First-principles data

Within optB88-vdW//rev-vdW-DF2, the reaction ZrCpCl3* → ZrCl3* + (Cp)* on Si-terminated ZrSi2(021) (axes c < a < b) (remark: this method puts whole depositions too far uphill) is found to have a ΔE_r (each adsorbed species calculated separately) of 0.13 eV.
Within binary-encounter-Bethe (BEB) theory on G0W0 levels//ωB97X-D3(BJ), gaseous HfCl2I (name: dichloroiodohafnium) (remark: not checked against measurements) is found to have a total ionisation cross section σ_ion for 8 eV electrons of 0.0148 Å², a total ionisation cross section σ_ion for 10 eV electrons of 0.279 Å², a total ionisation cross section σ_ion for 12 eV electrons of 1.12 Å², a total ionisation cross section σ_ion for 15 eV electrons of 3.93 Å², a total ionisation cross section σ_ion for 20 eV electrons of 8.23 Å² and a total ionisation cross section σ_ion for 30 eV electrons of 13.2 Å².
Within DD-PBE0 on r²SCAN geometries, iridium interstitial in amorphous TiO₂ (net charge +1, Fermi energy at midgap, cell average over ground-state sites) (remark: not checked against measurements; a learned potential made the glass) is found to have a solution energy with a gas-phase Ir atom as reference of -5.32 eV.
An O atom (in C8H19HfO3; bonded to C and Hf) of the adsorbed product of the step O-Hf(OtBu)3* + H2O → O-Hf(OH)(OtBu)2* + tBuOH (earlier: Hf(OtBu)4 binds at O-H and loses OtBu as tBuOH) on HfO₂(1̄11) (monoclinic, hydroxylated, 2.3 terminal OH nm⁻² + 2.3 bridging OH nm⁻²) (0.76 nm⁻² coverage) was studied in r²SCAN on r²SCAN+rVV10 geometries (remark: the product may have lower forms), where its Bader atomic charge q(O) in the electronic ground state equals -1.24 e, its Bader charge on O in the core-hole state, including the charge of the hole equals -0.72 e and its adsorbate Bader electron gain in the core-hole state (overstates charge transfer) equals 0.20.
the gas-phase exchange SiH₂(CH₃)(N(CH₃)₂) + BH₃ = SiH₃N(CH₃)₂ + BH₂CH₃ was studied in PW6B95-D3(BJ)//ωB97X-D3(BJ) (remark: not checked against measurements), where its enthalpy of activation at 298 K (singlet pathway, from separated reactants) equals 15.1 kJ/mol.
Within PBEsol on r²SCAN geometries, vacancy-mediated chromium diffusion in trigonal W₂C in P3̄1m (occupying the W lattice site, associated with a missing W atom) (remark: not checked against measurements) is found to have an E_b(solute–vacancy), with E_b > 0 for attraction of 0.17 eV.
Within optB88-vdW//rev-vdW-DF2, the reaction SiClF3* → SiF3* + Cl* on Ni/Si-terminated NiSi(010) (axes b < a < c) (remark: not checked against measurements) is found to have a ΔE_r (each adsorbed species calculated separately) of -0.95 eV.
Within r²SCAN ΔSCF on HSE06 geometries, an O atom (bonded to 1 Al at 1.90 Å and 2 Hf at 2.15 to 2.19 Å; bonded to the added Al; 1.8 Å into the monoclinic HfO2 from the interface) at an O vacancy with 2 Al in place of 2 Hf beside it (charge -2; 1.3 Å into the monoclinic HfO2 from the interface) in a stack of monoclinic-phase (001) HfO₂ on top of a-SiO₂ (remark: atoms' shifts narrowly missed their lab check; one small model of the interface; includes a wider rearrangement of the stack) is found to have an O 1s XPS chemical shift from the mean line inside the monoclinic HfO₂ layer of the defect-free stack of -0.87 eV.
Within r²SCAN+rVV10, the reaction Zn-O + CH3OH → Zn-OCH3 + H-O of one molecule with one Zn-O bond in amorphous phase of Zn₂SiO₄ (at one 2.05 Å bond picked for a low transition state and for a low product, with the attacked Zn bonded to 4 O, and the leaving O to 1 Si and 2 Zn at angles of 121° and 122° to the bond, in the product) (remark: a learned potential made the glass; other bonds change too) is found to have a distance of the departing oxygen atom from the attacked zinc atom of 3.01 Å, a d(Zn–O) between the attacked atom and the O from the molecule of 1.97 Å, an O–H distance (O from the molecule, H the transferred atom) of 2.24 Å and a r(leaving O···transferred H) of 0.98 Å.
An O atom (bonded to 2 In, 1 Ga and 1 Zn; to 1 In, 1 Ga and 1 Zn without the defect; 2.62 Å from the defect) at interstitial H (charge -1; as H on metal; nearest metals Zn at 1.9 Å, In at 1.9 Å, Zn at 2.1 Å, Zn at 2.2 Å and In at 3.4 Å) in amorphous mixed oxide of indium, gallium and zinc in the atomic proportions 2:1:3 was studied in HSE06 on r²SCAN geometries (remark: such values missed their lab check; a learned potential made the glass; usually not the lowest form at this charge; includes a lasting rearrangement of the glass), where its electric quadrupole coupling constant C_Q of the O-17 nucleus equals 3.62 MHz.
Within r²SCAN + transition-state theory with a kT/h prefactor, an unsaturated bond on a Ga atom bonded to three As atoms, close to the interface of HfO₂ on GaAs(110) (1.0 Å into the GaAs from interface 2, the lower (110) face of GaAs against HfO2, total charge 0, reaction: Ga• + H2O → Ga-OH + H) (remark: one path at one site in one model; the released atom ends up bonded, not free; not checked against measurements) is found to have a zero-point-corrected log10 of the reverse reaction rate in s⁻¹ at 125 °C of 2.9 and a zero-point-corrected log10 of the reverse reaction rate in s⁻¹ at 400 °C of 7.2.
Within harmonic transition-state theory on optB88-vdW//rev-vdW-DF2, the reaction Ru(Cp)* + O* → Ru(cyclo[CCHCHCHCH])* + OH* on Ru(10-11) (remark: the same calculation in rev-vdW-DF2 missed its lab check on barriers; an adsorbate's ring lies on the surface, and has nearly left its metal) is found to have a log10 k_b (s⁻¹ per site, unit coverages) at 300 °C of 3.7.
Within DFT (r2SCAN), beryllium substituting for gallium neighboring sulfur substituting for arsenic in CuAu-I ordered GaInAs₂ in P4̄m2 (In and Ga in alternate (001) planes (the real alloy is mostly random), charge 0, Cs symmetry, local vibrational mode: the 2nd highest of 3) is found to have a harmonic frequency of 428 1/cm and an ω_harm (64-site cell, 1 k-point) of 444 1/cm.
a-La₂O₃/a-SiO₂ interface with a nearby oxygen vacancy (5.9 Å into the amorphous SiO2 from interface 1, total charge 0, reaction: Si-Si + H2 → Si-H + H-Si) was studied in r²SCAN+rVV10 (remark: one path at one site in one model; not checked against measurements), where its initial-state energy on the reaction path, measured from the bare neutral site and isolated H₂ equals -0.15 eV, its energy of the transition state with respect to the neutral site plus free H₂ equals 1.81 eV and its FS energy referenced to the separated reactants, neutral site and gas-phase H₂ equals -0.80 eV.
a cluster of 4 Au atoms on the bare InP(110) surface (lowest-energy flat-lying configuration) was studied in r²SCAN+rVV10 (remark: the flat form isn't level), where its shortest intracluster Au–Au distance equals 2.58 Å, its shortest distance to a surface P atom equals 2.29 Å, its sum of the Bader charges of the cluster atoms equals -0.71 e, its total Hirshfeld spin moment of the cluster equals 0.0 Bohr magnetons and its cluster–substrate binding energy excluding the relaxation of the detached cluster (positive = bound) equals 6.67 eV.
Within hybrid DFT (HSE06), sulfur substituting for carbon neighboring the nitrogen interstitial in 4H-SiC (ground-state configuration in each charge state) (remark: not checked against measurements) is found to have a minimum eigenvalue of the elastic dipole tensor P(q = +1), electron chemical potential at the VBM (positive for a defect that expands the host) of 9.4 eV, an intermediate principal double-force moment of the defect (elastic dipole, positive = expansive), charge +1, Fermi level at the top of the valence band of 23.1 eV and a largest eigenvalue of the defect force-dipole tensor at charge +1, with the Fermi level at the valence band edge (positive when the defect expands the lattice) of 50.6 eV.
Within DFT (r2SCAN), Ge diffusion in bulk Rh (remark: this method missed its lab check) is found to have a substitutional germanium energy relative to the most stable germanium state there of 0.00 eV and an energy difference between the substitutional Ge–vacancy pair on Rh sites and the most stable state of Ge there of 1.60 eV.
Within rev-vdW-DF2, the WSSe/WSSe bilayer (AbA BcB, bottom layer S-W-Se, top layer Se-W-S, both read upward) (anion sites in capitals, lowest plane first, at a biaxial strain of -4%) (remark: not checked against measurements) is found to have a VBM energy with the top-side vacuum level set to zero of -5.898 eV and an energy of the conduction band bottom with the top-side vacuum level set to zero of -4.575 eV.
Within DFT (PBEsol), HfO₂:(Y,H) in the polar Pca2₁ phase, 6.25% cation-site Y and 3.12% anion-site H (zero stress, one Hf₃₀Y₂O₆₂H₂ SQS supercell, coherent switching, oxygen moving across the cation planes, Pbcm pathway) (remark: not checked against measurements) is found to have a ferroelectric switching barrier of 160.9 meV per formula unit, an end-point energy difference of the switching path (final minus initial) at fixed dopant arrangement of -0.1 meV per formula unit and a spontaneous polarisation along c, taken as half the switched charge of 66.6 μC/cm2.
the aqueous-phase hydrolysis of the Si-O linkage by water in the Si(OH)F₂-OSiH₃ cluster representing SiO₂ (associative route in pure H₂O, 4 explicit waters in addition to the reactants) was studied in r²SCAN-D4/SMD//B3LYP-D4 (remark: this method missed its lab check), where its ΔG‡ at 25 °C (maximum rise in G from the reactants or any prior minimum) equals 33.9 kJ/mol and its log10 of the reaction rate per bond in 1/s from the Eyring equation for pure water at 25 °C equals 6.9.
Within DLPNO-CCSD(T)/CBS//B3LYP-D4 plus ωB97M-V/SMD solvation, the aqueous cleavage of the Si-H bond of Si(SiH3)F2-H (a cluster model of silicon) by acid hydrolysis with H3O⁺ (3 further explicit waters, etchant at 1 mol/L, associative path) (remark: this method missed its lab check; the change with temperature is unreliable; probably too high, as the hydronium must stay beside the bond) is found to have a log10 k (Eyring, per bond, k in s⁻¹, 80 °C, 1 M etchant) of -5.6 and a log10 k (Eyring, per bond, k in s⁻¹, 160 °C, 1 M etchant) of -4.1.
Within DFT (PBEsol), GaN (wurtzite), Ca content 16.7% and Hf content 16.7% of cation sites ((0001) film, biaxial strain ε = -2%, one Ga₃₂Ca₈Hf₈N₄₈ quasirandom cell, lowest-lying unconstrained +P to −P path found, 48 f.u.) (remark: not checked against measurements) is found to have a ferroelectric switching barrier of 68.7 meV per formula unit.
Within TASK on r²SCAN+rVV10 geometries, WSe₂ (2H polytype, P63/mmc) containing 6.7×10²⁰ Zr atoms per cm³ on 4.17% of its W lattice sites (bulk layered structure, periodically repeated neutral impurities, r2SCAN+rVV10 lattice of the pure host, spin-orbit coupling not included) (remark: not checked against measurements; its carriers are neither clearly free nor bound) is found to have an energy of the lowest split conduction-band-edge level in the doped crystal relative to the undoped edge of -0.025 eV, a spectral weight of the lowest level of the split conduction band edge of 32 %, an energy shift on doping of the second-lowest component of the split conduction band minimum of 0.072 eV and an unfolded spectral weight of the second-lowest component of the split conduction band minimum of 62 %.
Within a collision-limit estimate on ωB97M(2)//PBE0-D3(BJ), the gas-phase reaction ZrCl3(OSiH3) → ZrCl2(OSiH3) + Cl (remark: not checked against measurements) is found to have a log10(k∞,max/s⁻¹) at 200 °C of -35.7, a log10(k∞,max/s⁻¹) at 300 °C of -26.4 and a log10(k∞,max/s⁻¹) at 400 °C of -19.9.